Calculated properties

Calculations on SnGe2Se6 (C2/c) with r²SCAN+rVV10 shifted to the HSE06 gap yield a refractive index at 4° from [001] at a wavelength of 589 nm of 3.12, a refractive index nb at 589 nm of 3.22 and a 589 nm index of refraction with vibration direction approximately normal to (100) of 3.30. With r²SCAN+rVV10, we obtain for CsAcTiS4 (P21/m) a n(Cs 5p) per atom summed over filled states of 6.0, an occupied Cs 5p band center relative to the valence band maximum of -7.14 eV, a n(Ac 6d) per atom summed over filled states of 1.8, a n(Ac 5f) per atom summed over filled states of 0.5, an occupied Ac 5f band center relative to the valence band maximum of -2.85 eV and a n(Ti 3d) per atom summed over filled states of 2.7.